First-principles data

Crystal & Space group & Case & Method & Mean nearest-neighbor separation [Å] & Thickness t measured between outermost atomic centres [Å] & avg. interlayer spacing [Å] \\
\hline
NbWN2I2 & Cm & sheet, 2 layers & PBE+D3(BJ) & 2.309 & 9.126 & 5.995 \\